Relaxed structures from a DFT study of Hg on Si's site in SiC (P63mc); 4H polytype, on the hexagonal site of Si

They can include metastable forms, forms that only their symmetry keeps from distorting, and reference structures, such as a clean host or a free molecule. Many lattices were held, and may come from another functional. Learned potentials proposed many of the starting structures, and made any amorphous part.

A supercell with the defect (80 C, 1 Hg and 79 Si atoms, charge +1, net moment 3 μB), relaxed in HSE06:
160
Lattice="-6.1558 10.6622 0 7.6948 -2.6655 -10.0772 -12.3116 -5.3311 0" pbc="T T T"
Si -7.695 -2.666 -10.074
Si -4.618 -2.669 -10.075
Si 6.155 -0.003 -10.074
C -1.541 2.388 -8.291
C -3.319 5.469 -8.291
C 0.247 5.475 -8.291
C -6.158 -5.331 -8.185
C -3.081 -5.324 -8.189
C -7.692 -2.665 -8.185
C -4.622 -2.675 -8.187
C -1.543 -2.667 -8.189
C 4.618 -2.662 -8.184
C 1.518 -2.646 -8.195
C -9.194 0.009 -8.191
C -6.146 0 -8.188
C -3.089 -0.033 -8.192
C 0.006 -0.028 -8.195
C 3.079 0.001 -8.186
C -10.746 2.695 -8.191
C -7.69 2.669 -8.19
C -4.617 2.665 -8.188
C 1.542 2.666 -8.184
C -6.191 5.337 -8.194
Si -4.614 -6.202 -7.555
Si -6.158 -3.558 -7.556
Si -3.081 -3.553 -7.557
Si -0.011 -3.553 -7.557
Si -7.675 -0.891 -7.556
Si -4.625 -0.907 -7.556
Si -1.542 -0.899 -7.556
Si 1.545 -0.885 -7.552
Si 4.617 -0.881 -7.554
Si -3.113 1.73 -7.55
Si -9.223 1.783 -7.556
Si -6.159 1.774 -7.558
Si 3.085 1.775 -7.555
Si -7.714 4.442 -7.557
Si -4.676 4.436 -7.552
Hg -1.538 4.442 -7.566
Si 1.599 4.438 -7.55
Si 0.024 7.162 -7.55
Si 0.032 1.739 -7.548
Si -3.095 7.157 -7.547
C -7.697 -6.221 -5.661
C -9.237 -3.555 -5.663
C -6.159 -3.556 -5.662
C -3.08 -3.554 -5.663
C -10.768 -0.886 -5.66
C -7.692 -0.889 -5.663
C -4.619 -0.892 -5.663
C -1.54 -0.889 -5.662
C 1.539 -0.888 -5.661
C -12.309 1.779 -5.661
C -9.232 1.778 -5.663
C -6.155 1.778 -5.666
C -3.08 1.771 -5.659
C -0.001 1.774 -5.66
C -10.775 4.445 -5.662
C -7.699 4.443 -5.663
C -4.623 4.444 -5.66
C -6.158 7.108 -5.662
C -3.081 7.11 -5.659
C -1.54 4.442 -5.373
Si -9.233 -5.33 -5.037
Si -6.157 -5.33 -5.039
Si -10.77 -2.665 -5.035
Si -7.696 -2.666 -5.042
Si -4.619 -2.668 -5.042
Si -1.541 -2.666 -5.041
Si -12.272 0.023 -4.997
Si -9.224 0.004 -5.037
Si -6.154 0.002 -5.043
Si -3.08 -0.009 -5.037
Si 0 -0.005 -5.038
Si -1.54 2.621 -4.994
Si -13.85 2.669 -5.034
Si -10.766 2.671 -5.04
Si -7.691 2.667 -5.043
Si -4.62 2.664 -5.035
Si -9.235 5.334 -5.041
Si -6.165 5.334 -5.038
Si -3.117 5.353 -4.995
Si -4.622 8 -5.038
C -7.7 -2.668 -3.156
C -4.62 -2.667 -3.152
C -6.154 0.004 -3.157
C 0.001 0.003 -3.152
C -10.773 2.663 -3.154
C -7.69 2.664 -3.157
C -12.314 5.329 -3.151
C -9.234 5.329 -3.152
C -7.693 7.998 -3.151
C -4.613 7.995 -3.151
C -9.233 -5.331 -3.149
C -10.774 -2.664 -3.149
C -12.3 0.005 -3.116
C -9.231 0.001 -3.15
C -3.078 -0.002 -3.148
C -1.54 2.65 -3.114
C -13.849 2.663 -3.148
C -4.616 2.665 -3.147
C -6.157 5.331 -3.148
C -3.09 5.337 -3.114
Si -10.769 -4.441 -2.52
Si -7.694 -4.442 -2.522
Si -12.307 -1.78 -2.507
Si -9.234 -1.776 -2.522
Si -6.165 -1.772 -2.541
Si -3.079 -1.777 -2.529
Si -13.849 0.893 -2.506
Si -10.759 0.894 -2.507
Si -7.692 0.888 -2.525
Si -4.616 0.887 -2.52
Si -1.538 0.874 -2.505
Si -9.231 3.545 -2.54
Si -15.386 3.556 -2.52
Si -12.309 3.554 -2.52
Si -6.155 3.554 -2.52
Si -3.082 3.551 -2.506
Si -10.776 6.217 -2.531
Si -7.694 6.218 -2.529
Si -4.628 6.227 -2.505
Si -6.146 8.891 -2.536
C -6.179 -1.765 -0.654
C -9.233 3.527 -0.653
C -10.767 -4.437 -0.626
C -12.313 -1.78 -0.616
C -9.238 -1.775 -0.627
C -13.849 0.889 -0.615
C -10.77 0.885 -0.618
C -7.695 0.887 -0.63
C -4.615 0.888 -0.622
C -1.537 0.883 -0.612
C -15.38 3.556 -0.625
C -12.307 3.553 -0.624
C -6.155 3.554 -0.622
C -3.078 3.553 -0.614
C -13.847 6.221 -0.625
C -10.774 6.218 -0.63
C -7.692 6.218 -0.628
C -4.619 6.223 -0.612
C -9.233 8.886 -0.629
C -6.128 8.9 -0.65
Si -9.235 5.304 -0.061
Si -10.796 8.008 -0.062
Si -7.671 8.01 -0.061
Si -12.302 -5.325 -0.004
Si -10.773 -2.664 -0.001
Si -7.705 -2.665 -0.01
Si -9.233 -0.002 -0.002
Si -6.161 0.004 -0.012
Si -3.079 0 0
Si -16.917 2.669 -0.004
Si -13.846 2.665 0
Si -10.775 2.658 -0.005
Si -7.693 2.658 -0.012
Si -4.618 2.664 0.001
Si -15.387 5.332 -0.004
Si -12.314 5.329 -0.005
Si -6.155 5.329 0

A supercell with the defect (80 C, 1 Hg and 79 Si atoms, charge +1, net moment 1 μB), relaxed in HSE06:
160
Lattice="-6.1558 10.6622 0 7.6948 -2.6655 -10.0772 -12.3116 -5.3311 0" pbc="T T T"
Si -7.695 -2.666 -10.073
Si -4.618 -2.67 -10.075
Si 6.155 -0.003 -10.074
C -1.549 2.38 -8.309
C -3.321 5.459 -8.296
C 0.243 5.469 -8.286
C -6.159 -5.332 -8.185
C -3.081 -5.323 -8.189
C -7.693 -2.666 -8.184
C -4.622 -2.675 -8.186
C -1.542 -2.668 -8.189
C 4.619 -2.666 -8.184
C 1.518 -2.649 -8.196
C -9.194 0.009 -8.19
C -6.146 0 -8.188
C -3.09 -0.035 -8.192
C 0.003 -0.027 -8.198
C 3.079 0 -8.186
C -10.747 2.696 -8.19
C -7.691 2.669 -8.19
C -4.619 2.663 -8.19
C 1.543 2.666 -8.184
C -6.19 5.337 -8.194
Si -4.614 -6.202 -7.555
Si -6.159 -3.559 -7.556
Si -3.081 -3.553 -7.557
Si -0.012 -3.553 -7.555
Si -7.675 -0.891 -7.555
Si -4.625 -0.907 -7.556
Si -1.544 -0.899 -7.556
Si 4.617 -0.884 -7.554
Si -3.114 1.73 -7.554
Si -9.223 1.784 -7.556
Si -6.16 1.772 -7.559
Si 3.085 1.775 -7.555
Si -7.714 4.441 -7.557
Si 1.547 -0.884 -7.55
Si 0.033 1.745 -7.548
Si -4.677 4.431 -7.549
Si 1.598 4.44 -7.547
Hg -1.535 4.45 -7.549
Si -3.091 7.153 -7.545
Si 0.028 7.157 -7.55
C -7.698 -6.221 -5.661
C -9.237 -3.554 -5.662
C -6.159 -3.556 -5.662
C -3.079 -3.553 -5.663
C -10.769 -0.885 -5.657
C -7.692 -0.889 -5.662
C -4.618 -0.892 -5.663
C -1.54 -0.889 -5.663
C 1.538 -0.887 -5.661
C -12.308 1.779 -5.66
C -9.232 1.778 -5.663
C -6.154 1.778 -5.666
C -3.079 1.774 -5.662
C -0.002 1.777 -5.661
C -10.774 4.446 -5.662
C -7.698 4.443 -5.663
C -4.62 4.445 -5.659
C -6.158 7.108 -5.662
C -3.082 7.109 -5.658
C -1.535 4.452 -5.385
Si -9.233 -5.33 -5.036
Si -6.157 -5.331 -5.04
Si -10.77 -2.664 -5.035
Si -7.696 -2.666 -5.043
Si -4.619 -2.668 -5.043
Si -1.541 -2.665 -5.042
Si -12.278 0.023 -4.99
Si -9.224 0.004 -5.036
Si -6.153 0.002 -5.043
Si -3.08 -0.006 -5.038
Si -0.001 -0.003 -5.039
Si -1.54 2.63 -4.998
Si -13.849 2.668 -5.034
Si -10.767 2.671 -5.04
Si -7.691 2.666 -5.044
Si -4.619 2.665 -5.035
Si -9.235 5.334 -5.043
Si -6.163 5.334 -5.037
Si -3.109 5.351 -4.99
Si -4.622 8 -5.037
C -7.7 -2.668 -3.156
C -4.62 -2.667 -3.153
C -6.153 0.003 -3.156
C 0.001 0.004 -3.153
C -10.773 2.663 -3.155
C -7.688 2.663 -3.158
C -12.314 5.328 -3.152
C -9.234 5.329 -3.153
C -7.693 7.998 -3.151
C -4.614 7.996 -3.151
C -9.234 -5.331 -3.15
C -10.774 -2.664 -3.149
C -12.296 0.008 -3.111
C -9.23 0.001 -3.149
C -3.078 -0.001 -3.149
C -13.849 2.663 -3.148
C -4.615 2.666 -3.147
C -1.54 2.653 -3.116
C -6.156 5.331 -3.148
C -3.092 5.339 -3.111
Si -10.77 -4.441 -2.52
Si -7.694 -4.443 -2.523
Si -12.307 -1.778 -2.507
Si -9.234 -1.775 -2.522
Si -6.164 -1.773 -2.542
Si -3.079 -1.777 -2.53
Si -13.849 0.893 -2.505
Si -10.759 0.894 -2.505
Si -7.691 0.888 -2.525
Si -4.616 0.888 -2.52
Si -1.538 0.876 -2.506
Si -9.231 3.543 -2.543
Si -15.386 3.556 -2.52
Si -12.309 3.553 -2.521
Si -6.155 3.554 -2.521
Si -3.081 3.553 -2.505
Si -10.776 6.216 -2.534
Si -7.694 6.218 -2.53
Si -4.628 6.227 -2.503
Si -6.147 8.891 -2.535
C -6.178 -1.766 -0.652
C -9.232 3.523 -0.658
C -10.767 -4.438 -0.626
C -12.313 -1.78 -0.616
C -9.238 -1.775 -0.627
C -13.849 0.889 -0.614
C -10.769 0.884 -0.616
C -7.694 0.886 -0.63
C -4.615 0.887 -0.622
C -1.537 0.883 -0.613
C -15.381 3.556 -0.625
C -12.307 3.553 -0.624
C -6.154 3.554 -0.623
C -3.079 3.553 -0.614
C -13.848 6.22 -0.625
C -10.775 6.215 -0.634
C -7.693 6.217 -0.63
C -4.62 6.223 -0.611
C -9.233 8.885 -0.629
C -6.13 8.899 -0.648
Si -9.236 5.301 -0.068
Si -10.793 8.002 -0.066
Si -7.674 8.006 -0.057
Si -12.303 -5.325 -0.002
Si -10.774 -2.664 -0.001
Si -7.705 -2.666 -0.01
Si -9.232 -0.002 -0.001
Si -6.159 0.003 -0.012
Si -3.078 -0.001 0
Si -16.918 2.669 -0.002
Si -13.847 2.665 0
Si -10.774 2.657 -0.006
Si -7.692 2.658 -0.015
Si -4.617 2.664 0.001
Si -15.388 5.332 -0.004
Si -12.314 5.328 -0.006
Si -6.155 5.329 -0.001
